Calculations on P substituting for O (6-fold site) in SrCu2O3 (Cmmm) (1 in 18) with r2SCAN meta-GGA yield a substitution energy E_sub of 5.32 eV. With r2SCAN+rVV10, we obtain for a Se substitutional on vanadium (Se(V)) in tetragonal VYO4 (No. 141) (substituted fraction x = 1/6) a substitution energy E_sub of 8.34 eV.